{"compound": "In2O3", "space_group": "No. 206", "system": "interstitial tungsten (W_{i}) diffusion, bixbyite, q=+6", "method": "r2SCAN", "remark": "r2SCAN's barrier changed by -1.14 eV from the smaller supercell to the larger, so it may not be converged in the cell's size; In r2SCAN a form with the displaced host atom further from the guest, or the host further rearranged, lies up to 1.2 eV below the lowest compact form", "migration barrier (in all three dimensions) [eV]": 1.99}